First-principles data

Compound & Method & Remark & n (λ = 1550 nm) \\
\hline
Te$_{0.3}$Sb$_{0.28}$Se$_{0.22}$Si$_{0.2}$ glass & r2SCAN with HSE06's shift & a learned potential made the glass & 3.525 \\
Se$_{0.47}$As$_{0.37}$S$_{0.16}$ glass & r2SCAN with HSE06's shift & a learned potential made the glass & 2.778 \\
amorphous Ge35Si16Te49 & r2SCAN with HSE06's shift & a learned potential made the glass & 4.276 \\
amorphous Ge18Te66Se16 & r2SCAN with HSE06's shift & a learned potential made the glass & 4.133 \\
Sb$_{0.41}$Te$_{0.32}$As$_{0.27}$ glass & r2SCAN with HSE06's shift & a learned potential made the glass & 5.629 \\
Ge$_{0.49}$Se$_{0.41}$Ga$_{0.1}$ glass & r2SCAN with HSE06's shift & a learned potential made the glass & 3.862 \\
Se$_{0.42}$Ge$_{0.34}$Te$_{0.24}$ glass & r2SCAN with HSE06's shift & a learned potential made the glass & 3.059 \\
S$_{0.54}$Si$_{0.19}$As$_{0.15}$Sb$_{0.12}$ glass & r2SCAN with HSE06's shift & a learned potential made the glass & 2.346 \\
amorphous Ge35Te46Se19 & r2SCAN with HSE06's shift & a learned potential made the glass & 3.853 \\